DFT-LDA run on Zn2CdF2Br4 in I4/mmm (remark: doubtful: the cell and its end members may not have kept one structure) finished: ΔH_mix relative to Cd3F2Br4 (I4/mmm) and Zn3F2Br4 (I4/mmm) = -22.52 meV per atom
PBEsol+U run on ZnCd2F2Br4 in I4/mmm, No. 139 (remark: doubtful: it includes the strain energy of another functional's geometry) finished: ΔH_mix relative to Cd3F2Br4 (I4/mmm) and Zn3F2Br4 (I4/mmm) = 14.97 meV per atom